RbScS2 in P-3m1 by PET-OMAD-S (machine-learned potential) => mean lattice thermal conductivity at 300 K 4.441 W/(m K), lattice thermal conductivity across the c axis at 300 K 5.113 W/(m K), lattice thermal conductivity along the c axis at 300 K 3.099 W/(m K), mean lattice thermal conductivity at 300 K with a single isotope of each element 4.464 W/(m K)
magnesium cadmium oxide MgCd2O3 in No. 164, (0001)-plane biaxial strain: +1.5% by PET-OMat-S (machine-learned potential) => mean lattice thermal conductivity at 300 K 3.723 W/(m K), lattice thermal conductivity across the c axis at 300 K 3.747 W/(m K), lattice thermal conductivity along the c axis at 300 K 3.673 W/(m K), mean lattice thermal conductivity at 300 K with a single isotope of each element 3.753 W/(m K)
CuAu-ordered GaAlAs2 in P-4m2, at 8 GPa by PET-MAD-S 1.6 (machine-learned potential) => mean lattice thermal conductivity at 300 K 45.41 W/(m K), lattice thermal conductivity across the c axis at 300 K 45.68 W/(m K), lattice thermal conductivity along the c axis at 300 K 44.88 W/(m K), mean lattice thermal conductivity at 300 K with a single isotope of each element 46.09 W/(m K) [experiment: Al0.5Ga0.5As (alloy, F-43m) at ambient pressure: thermal conductivity 11 W/(m K) (alloy)]
Be4TeO7 in No. 216 by PET-OMat-S+D3(BJ) (machine-learned potential) => mean lattice thermal conductivity at 300 K 58.86 W/(m K), mean lattice thermal conductivity at 300 K with a single isotope of each element 62.12 W/(m K)
scandium indium gallium nitride ScInGaN3 in No. 156, under an applied pressure of 3 GPa by PET-MAD-S 1.6 (machine-learned potential) => mean lattice thermal conductivity at 300 K 6.830 W/(m K), lattice thermal conductivity across the c axis at 300 K 6.919 W/(m K), lattice thermal conductivity along the c axis at 300 K 6.653 W/(m K), mean lattice thermal conductivity at 300 K with a single isotope of each element 6.845 W/(m K)
aluminum nitride (AlN) in No. 136, (110)-plane biaxial strain: +1% by PET-MAD-S 1.6+D3(BJ) (machine-learned potential) => mean lattice thermal conductivity at 300 K 199.6 W/(m K), lattice thermal conductivity across the c axis at 300 K 170.3 W/(m K), lattice thermal conductivity along the c axis at 300 K 258.1 W/(m K), mean lattice thermal conductivity at 300 K with a single isotope of each element 199.8 W/(m K) [experiment: unstrained AlN (P63mc): thermal conductivity 180 W/(m K) (substrate ceramic), thermal conductivity 260 W/(m K) (ceramic, >99.8% purity); unstrained AlN (wurtzite, P63mc): thermal conductivity 180 W/(m K) (ceramic)]
Al2BAs3 in P3m1, at 1.5 GPa by PET-OMat-S (machine-learned potential) => mean lattice thermal conductivity at 300 K 30.94 W/(m K), lattice thermal conductivity across the c axis at 300 K 33.17 W/(m K), lattice thermal conductivity along the c axis at 300 K 26.48 W/(m K), mean lattice thermal conductivity at 300 K with a single isotope of each element 31.10 W/(m K)
yttrium scandium gallium nitride YSc3GaN5 in No. 160 by r2SCAN (remark: doubtful) => mean lattice thermal conductivity at 300 K 5.671 W/(m K), lattice thermal conductivity across the c axis at 300 K 6.917 W/(m K), lattice thermal conductivity along the c axis at 300 K 3.180 W/(m K), mean lattice thermal conductivity at 300 K with a single isotope of each element 5.681 W/(m K)
rubidium potassium niobium oxide RbK2Nb3O9 in No. 156 by r2SCAN => mean lattice thermal conductivity at 300 K 6.792 W/(m K), lattice thermal conductivity across the c axis at 300 K 7.103 W/(m K), lattice thermal conductivity along the c axis at 300 K 6.170 W/(m K), mean lattice thermal conductivity at 300 K with a single isotope of each element 6.820 W/(m K)
mercuric telluride (HgTe) in No. 216, -1.5% strain applied along the [110] axis by PBEsol (remark: doubtful: the differences between the cells may be largely numerical noise or rounding) => mean lattice thermal conductivity at 300 K 2.128 W/(m K), mean lattice thermal conductivity at 300 K with a single isotope of each element 2.138 W/(m K) [experiment: HgTe (F-43m): thermal conductivity 2 W/(m K) (298 K, undoped)]
GaAl2As2Sb in No. 119, under an applied pressure of 6 GPa by PET-OMat-S (machine-learned potential) => mean lattice thermal conductivity at 300 K 22.18 W/(m K), lattice thermal conductivity across the c axis at 300 K 25.41 W/(m K), mean lattice thermal conductivity at 300 K with a single isotope of each element 22.47 W/(m K)
magnesium cyanamide (MgCN2) in No. 12 by r2SCAN (remark: doubtful: two programs disagree under PBEsol) => mean lattice thermal conductivity at 300 K 29.34 W/(m K), mean lattice thermal conductivity at 300 K with a single isotope of each element 30.39 W/(m K)
stannic oxide (SnO2) in No. 12 by PET-MAD-S 1.6 (machine-learned potential) => mean lattice thermal conductivity at 300 K 27.75 W/(m K), mean lattice thermal conductivity at 300 K with a single isotope of each element 28.93 W/(m K) [experiment: SnO2 (P42/mnm): thermal conductivity 30.3 W/(m K) (ceramic, 311 K, 98% SnO2, bulk density 6.62 g/cm3)]
Al2S3 in I41md by PBEsol (remark: doubtful: two programs disagree under PBEsol) => mean lattice thermal conductivity at 300 K 5.189 W/(m K), lattice thermal conductivity across the c axis at 300 K 5.356 W/(m K), mean lattice thermal conductivity at 300 K with a single isotope of each element 5.209 W/(m K)
Ge3Si in No. 115 by PBEsol (remark: doubtful) => mean lattice thermal conductivity at 300 K 41.94 W/(m K), lattice thermal conductivity across the c axis at 300 K 44.90 W/(m K), lattice thermal conductivity along the c axis at 300 K 36.02 W/(m K), mean lattice thermal conductivity at 300 K with a single isotope of each element 47.40 W/(m K)
ScInN2 in P3m1, at 8 GPa by PET-OMat-S (machine-learned potential) => mean lattice thermal conductivity at 300 K 53.40 W/(m K), lattice thermal conductivity across the c axis at 300 K 59.52 W/(m K), lattice thermal conductivity along the c axis at 300 K 41.14 W/(m K), mean lattice thermal conductivity at 300 K with a single isotope of each element 53.65 W/(m K)
gallium(III) nitride (GaN) by PET-MAD-S 1.6 (machine-learned potential) => mean lattice thermal conductivity at 300 K 226.1 W/(m K), lattice thermal conductivity across the c axis at 300 K 222.6 W/(m K), lattice thermal conductivity along the c axis at 300 K 233.1 W/(m K), mean lattice thermal conductivity at 300 K with a single isotope of each element 304.0 W/(m K) [experiment: thermal conductivity 2.3 W/(cm K) (wurtzite, 298 K), thermal conductivity 200 W/(m K) (single crystal, 1e+18 carriers per cm³, in the basal plane, 298 K, n-type, laser flash), thermal conductivity 225 W/(m K) (wurtzite, along c, low defect density, natural isotopes)]
yttrium scandium indium nitride YSc2InN4 in No. 47 by r2SCAN (remark: doubtful) => mean lattice thermal conductivity at 300 K 6.636 W/(m K), mean lattice thermal conductivity at 300 K with a single isotope of each element 6.638 W/(m K)
cadmium(II) oxide (CdO) in No. 216 by r2SCAN => mean lattice thermal conductivity at 300 K 16.63 W/(m K), mean lattice thermal conductivity at 300 K with a single isotope of each element 17.27 W/(m K)
Zn8SSe7 in P3m1 by PET-OMAD-S (machine-learned potential) => mean lattice thermal conductivity at 300 K 12.57 W/(m K), lattice thermal conductivity across the c axis at 300 K 13.22 W/(m K), lattice thermal conductivity along the c axis at 300 K 11.27 W/(m K), mean lattice thermal conductivity at 300 K with a single isotope of each element 13.04 W/(m K)
indium(III) nitride (InN) in No. 216 by r2SCAN => mean lattice thermal conductivity at 300 K 117.9 W/(m K), mean lattice thermal conductivity at 300 K with a single isotope of each element 119.4 W/(m K) [experiment: InN (P63mc): thermal conductivity 1.2 W/(cm K)]
indium bismuth phosphide In8Bi7P in No. 216 by PET-OMat-S (machine-learned potential) (remark: metallic, and in good metals electrons carry most of the heat; the lattice part leaves out scattering by electrons, so may be too high) => mean lattice thermal conductivity at 300 K 1.479 W/(m K), mean lattice thermal conductivity at 300 K with a single isotope of each element 1.479 W/(m K)
rubidium scandium oxide RbScO2 in No. 194 by PET-OMat-S (machine-learned potential) => mean lattice thermal conductivity at 300 K 5.820 W/(m K), lattice thermal conductivity across the c axis at 300 K 6.626 W/(m K), lattice thermal conductivity along the c axis at 300 K 4.210 W/(m K), mean lattice thermal conductivity at 300 K with a single isotope of each element 5.855 W/(m K)
aluminum scandium gallium nitride AlSc3GaN5 in No. 160 by r2SCAN (remark: doubtful) => mean lattice thermal conductivity at 300 K 6.516 W/(m K), lattice thermal conductivity along the c axis at 300 K 3.833 W/(m K), mean lattice thermal conductivity at 300 K with a single isotope of each element 6.526 W/(m K)
BeZnSeTe in No. 156, under an applied pressure of 1 GPa by PBEsol => mean lattice thermal conductivity at 300 K 22.17 W/(m K), lattice thermal conductivity across the c axis at 300 K 23.90 W/(m K), lattice thermal conductivity along the c axis at 300 K 18.71 W/(m K), mean lattice thermal conductivity at 300 K with a single isotope of each element 24.42 W/(m K)
gallium aluminum phosphide GaAl2P3 in No. 156, under an applied pressure of 1 GPa by PET-MAD-S 1.6 (machine-learned potential) => mean lattice thermal conductivity at 300 K 53.02 W/(m K), lattice thermal conductivity across the c axis at 300 K 60.10 W/(m K), lattice thermal conductivity along the c axis at 300 K 38.85 W/(m K), mean lattice thermal conductivity at 300 K with a single isotope of each element 54.34 W/(m K)
Ca2SF2 in No. 164 by PET-MAD-S 1.6+D3(BJ) (machine-learned potential) => mean lattice thermal conductivity at 300 K 8.534 W/(m K), lattice thermal conductivity across the c axis at 300 K 7.951 W/(m K), lattice thermal conductivity along the c axis at 300 K 9.699 W/(m K), mean lattice thermal conductivity at 300 K with a single isotope of each element 8.642 W/(m K)
ZnSiN2 in I-42d, +1.2% biaxial strain in the (001) plane by PET-OMAD-S (machine-learned potential) => mean lattice thermal conductivity at 300 K 40.80 W/(m K), lattice thermal conductivity across the c axis at 300 K 40.75 W/(m K), lattice thermal conductivity along the c axis at 300 K 40.88 W/(m K), mean lattice thermal conductivity at 300 K with a single isotope of each element 42.69 W/(m K)
magnesium zinc selenide MgZnSe2 in No. 115 by PET-OMAD-S (machine-learned potential) => mean lattice thermal conductivity at 300 K 11.72 W/(m K), lattice thermal conductivity across the c axis at 300 K 12.28 W/(m K), lattice thermal conductivity along the c axis at 300 K 10.62 W/(m K), mean lattice thermal conductivity at 300 K with a single isotope of each element 12.24 W/(m K)
cadmium mercury sulfide Cd2HgS3 in No. 115 by PET-OMat-S (machine-learned potential) => mean lattice thermal conductivity at 300 K 2.187 W/(m K), lattice thermal conductivity across the c axis at 300 K 2.561 W/(m K), lattice thermal conductivity along the c axis at 300 K 1.440 W/(m K), mean lattice thermal conductivity at 300 K with a single isotope of each element 2.222 W/(m K)
TiGeO4 in No. 65, +0.75% strain applied along the [001] axis by PET-MAD-S 1.6 (machine-learned potential) => mean lattice thermal conductivity at 300 K 18.74 W/(m K), mean lattice thermal conductivity at 300 K with a single isotope of each element 19.02 W/(m K)
Ge4Si in No. 12 by PET-OMat-S (machine-learned potential) => mean lattice thermal conductivity at 300 K 35.98 W/(m K), mean lattice thermal conductivity at 300 K with a single isotope of each element 40.23 W/(m K)